Simulation summary

Ag4AuF (P4/mmm) was studied in DFT (r2SCAN), where its real part of the dielectric constant at a wavelength of 633 nm equals -7.8 and its imaginary permittivity ε″ at 633 nm equals 14.